We ran BLYP on Nᵢ (q = 0) in La₈RhGe₅ (I4̄, No. 82) (supercell size: 28 atoms) and found that its D(E) averaged from about 0.4 eV below to about 0.4 eV above EF is 0.557 states/eV per atom.
When SrNbO3 (Pnma) is calculated with DFT-LDA (remark: doubtful: it includes the strain energy of another functional's geometry), the E_form is -3.24 eV atom⁻¹.
We ran HSE06 hybrid DFT on a (010) slab of Cr₂Pd₆Ni (Fmmm, No. 69) (11.1 Å thick film) (remark: not the ground state; doubtful: it includes the strain energy of another functional's geometry) and found that its surface energy σ is 1.20 J m⁻².
When a (0001) slab of Cu₅Al₂ (R3̄m, No. 166) (14.3 Å thick film) is calculated with r2SCAN meta-GGA, the work function is 4.91 eV.
When P substituting for Te (next to 1 Cd, 1 Pb and 4 Sn) in Pb2CdSnTe4 (P4mm) (1 in 16) is calculated with r2SCAN meta-GGA, the ΔE_sub is 1.33 eV.
When Br_S (2-fold site) in PdGeS₂Se (C2/m, No. 12) (1 in every 12 substituted) is calculated with r2SCAN+rVV10, the calculated maximum gap around the Fermi energy is 1.216 eV and the calculated E_gap (HOMO-LUMO) is 0.000 eV.
When the (001) surface of LuNiAl2 (Cmcm) (13.5 Å film) is calculated with HSE06 hybrid DFT, the work function is 4.00 eV.
We ran HSE06+D3 on CdZn₂Se₃ (P2₁/m, No. 11) and found that its calculated band gap is 2.16 eV.